ordered Hf0.25Ti0.75O2 [Pm, monoclinic], +1% (001) biaxial strain
functional: PBEsol
me*: 1.40 m_0

Ca3Mn2O7 [Cmcm], -3.6% biaxial strain in the (001) plane
functional: PBEsol
remark: doubtful: the gap is so narrow that the bands may be inverted
me*: 0.80 m_0

ordered PbS0.5Se0.5 [Amm2, orthorhombic]
functional: rVV10
remark: doubtful
me*: 0.18 m_0

In2Ga3Al3N8 [Cm], +0.5% uniaxial strain along [001]
functional: PBE
remark: doubtful: the differences between the cells may be largely numerical noise or rounding
me*: 0.17 m_0

B2 NaCl
functional: PBE
me*: 0.37 m_0

15R-SiC [R3m]
functional: WC
me*: 0.35 m_0
measured: electron mass 1 m_e (15R)

In3GaSe4 [P3m1], +1% biaxial strain in the (10-10) plane
functional: PBE+D3(BJ)
remark: doubtful: the gap is so narrow that the bands may be inverted
me*: 0.07 m_0

HfSr2SiO6 [Fm-3m, cubic]
functional: WC
me*: 0.69 m_0

SnSi5Ge6 [C2, monoclinic], under uniaxial strain of +3% in the [010] direction, other dimensions fixed
functional: GFN1-xTB (tight binding)
remark: doubtful
me*: 0.26 m_0

LaYLu2O6 [Pm]
functional: revPBE
me*: 0.63 m_0

tetragonal PbTiO3 [P4mm], +3% uniaxial strain along [110]
functional: GLLB-SC
remark: doubtful
me*: 1.15 m_0

ordered InTe0.5Se0.5 [R3m, rhombohedral], -4.5% (0001) biaxial strain, out-of-plane dimension fixed
functional: PBE+D3(BJ)
me*: 0.08 m_0